Simulation summary

formula & system & functional & remark & piezoelectric constant e33 [C/m²] & piezoelectric constant e31 [C/m²] & piezoelectric constant e32 [C/m²] & piezoelectric constant e15 [C/m²] & piezoelectric constant e24 [C/m²] \\
\hline
polar orthorhombic (Pca21) Hf0.5Zr0.5O2 with Lu on 6.25% of the cation sites and compensating vacancies on 1.56% of the O sites & (001) film at -2% biaxial strain, one quasi-random Hf15Zr15Lu2O63 cell, single domain, axis 1 the long one and 3 along the polarization as counted from fluorite & DFT (PBEsol) & not checked against measurements & -0.71 & -0.52 & -1.52 & 0.01 & 0.84 \\
polar orthorhombic (Pca21) ZrO2 with Al on 12.5% of the cation sites and Ta on 12.5% of the cation sites & stress-free, one quasi-random Zr24Al4Ta4O64 cell, single domain, axis 1 the long one and 3 along the polarization as counted from fluorite & DFT-LDA & not checked against measurements & -1.58 & -2.06 & -1.73 & -0.19 & 1.26 \\